Computed values

Task: estimate the r2SCAN on r2SCAN+rVV10 geometries result for an unsupported (101) nanosheet comprising 6 cationic layers of t-Hf0.5Zr0.5O2 (P42/nmc) (indexed on a 3.6 × 3.6 × 5.2 Å cell, Hf and Zr in alternate planes, bare, doped with 1 Ta for Hf and 1 N for O per 45 Å² cell, dopants in the outermost cation layer) (remark: not checked against measurements; the doped film is only metastable).
Answer: ΔE_sol for host + monoclinic TaON → doped host + monoclinic HfO2 0.112 eV per Ta and E_vac offset change vs. undoped film (dopant-side face − far face) 0.26 eV